We ran hybrid DFT (HSE06) on AlB3N4 in No. 187 and found that its theoretical E_g^dir is 4.339 eV.

When Sc2Si2O7 in P21/m is calculated with DFT (PBEsol), the theoretical E_g^dir is 4.654 eV.

We ran DFT (PBE) on TlAlPAs in No. 25 and found that its volume is 25.8 A^3/atom.

When InGa3Al2N6 in No. 8 is calculated with WC (remark: doubtful), the directional harmonic mean hole mass ⟨1/m_h*⟩⁻¹ is 0.574 m₀.

When Zr2Au3In3 in Amm2 is calculated with DFT (PBEsol), the volume is 19.6 A^3/atom.

When Ta2Se5 in I4/mmm is calculated with DFT (PBE), the volume is 40.0 A^3/atom.

We ran DFT (PBEsol) on ordered Cd0.5Zn0.5Te in No. 166 and found that its N(E) within ~0.2 eV of E_F is 0.485 states/eV per atom and its mean Fermi velocity ⟨v_F⟩ is 5.342 10⁵ m/s.

When CuAu-ordered GaAlN2 in P-4m2 is calculated with HSE06@PBE, the theoretical E_g^dir is 4.196 eV.

When Cu2ZnGeTe4 in I-42m is calculated with PET-OMat-S (machine-learned potential), the volume is 28.0 A^3/atom.

We ran DFT (PBE) on B2 IrAl in Pm-3m (at 5 GPa) and found that its N(E) within ~0.2 eV of E_F is 0.269 states/eV per atom and its mean Fermi velocity ⟨v_F⟩ is 4.527 10⁵ m/s.

When monoclinic NaOH in P21/m (+2% biaxial strain in the (001) plane, other dimensions held) is calculated with DFT (PBEsol) (remark: doubtful), the directional harmonic mean hole mass ⟨1/m_h*⟩⁻¹ is 1.310 m₀.

We ran DFT (PBEsol) on ordered Sc0.25Al0.75N in No. 8 and found that its CBM effective mass is 0.33 m₀.

We ran GFN1-xTB (tight binding) on In5Al2N7 in C2 (+0.8% biaxial strain in the (001) plane) and found that its E(ε) − E(0) is 0.789 meV per atom and its avg. in-plane stress (+ = tension) is 0.987 GPa.

When TiGeSi in No. 3 is calculated with DFT (PBE), the shortest bond length from Si to its first coordination sphere is 2.587 angstrom and the maximum distance from Si to its first-shell neighbors is 3.297 angstrom.

We ran GFN1-xTB (tight binding) on InGaAlP3 in P3m1 and found that its bulk modulus is 70 GPa.

We ran SevenNet-0 (machine-learned potential) on NbP in No. 109 (-1.5% biaxial strain parallel to (110)) and found that its minimum optical phonon frequency ω_min at the Γ point (imaginary modes negative) is 130.6 1/cm.

We ran DFT (PBE) on MgTaHg6 in No. 187 and found that its theoretical E_g is 0.00 eV.

When SnO2 (P42/mnm) is measured, the electron mass is 0.3 m_e (density-of-states). We ran DFT (PBEsol) on anatase-type SnO2 and found that its CBM effective mass is 0.22 m₀.

When RbNiMo2O8 in No. 164 is calculated with PBE+U, the largest local spin magnetic moment μ_spin is 1.720 μB.

We ran PBEsol+D3(BJ) on ordered GaTe0.6S0.4 in No. 139 (at 4 GPa) and found that its N(E) within ~0.2 eV of E_F is 0.329 states/eV per atom.

When ordered Ni2Ge0.5Sn0.5 in No. 187 (at 7.5 GPa) is calculated with DFT (LDA), the N(E) within ~0.2 eV of E_F is 0.585 states/eV per atom.

When MoWO5 in No. 38 is calculated with DFT (PBEsol), the formation energy is -2.06 eV per atom.

We ran EAM (force field) on Co2PtNi in No. 47 and found that its bulk modulus is 191 GPa.

We ran DFT (LDA) on CuSbTe2 in No. 160 and found that its formation energy is 0.15 eV per atom.